At the DFT (r2SCAN) level, the (100) face of tetragonal Pd$_4$Sr$_2$As$_3$ (#119) (film thickness 4.3 Å) shows a mean distance to the nearest neighbour of 2.589 Å, a distance between the film's outermost nuclei of 3.301 Å and a shortest distance between two atoms of 2.401 Å. According to hybrid DFT (HSE06), the (010) surface of α-OsP4 (P21/c) (18.7 Å film) has a mean distance to the nearest neighbour of 2.205 Å, a distance between the film's outermost nuclei of 18.06 Å and a shortest distance between two atoms of 2.138 Å. According to DFT (r2SCAN), the (001) surface of TaPd2 (I4/mmm) (16.7 Å film) has a mean distance to the nearest neighbour of 2.734 Å, a distance between the film's outermost nuclei of 15.30 Å and a shortest distance between two atoms of 2.729 Å. At the DFT (r2SCAN) level, the (10-10) face of rhombohedral ZnAu$_4$LaMg$_2$ (#166) (film thickness 6.5 Å) shows a mean distance to the nearest neighbour of 2.722 Å, a distance between the film's outermost nuclei of 6.304 Å and a shortest distance between two atoms of 2.569 Å. According to hybrid DFT (HSE06), the (11-20) surface of HfTi2SiC4 (P3m1) (5.0 Å film) has a mean distance to the nearest neighbour of 1.928 Å, a distance between the film's outermost nuclei of 3.655 Å and a shortest distance between two atoms of 1.784 Å. According to DFT-PBEsol, a (11-20) film of Bi$_2$SnHg (thickness ≈ 9 Å, indexed as {110} in the underlying cubic cell, Zn substituted for the outermost Hg) has a mean distance to the nearest neighbour of 2.907 Å, a height between the outermost atoms of 6.863 Å and a distance from a replaced site to the nearest atom of the rest of the film of 2.783 Å. According to DFT (r2SCAN), the (111) face of cubic Al$_2$Sc$_6$O (#225) (film thickness 15.2 Å) has a mean distance to the nearest neighbour of 2.392 Å, a distance between the film's outermost nuclei of 12.84 Å and a shortest distance between two atoms of 2.184 Å. According to DFT-PBEsol, the (10-10) surface of InAl2C (P63/mmc) (8.1 Å film) has a mean distance to the nearest neighbour of 2.167 Å, a distance between the film's outermost nuclei of 9.056 Å and a shortest distance between two atoms of 1.993 Å.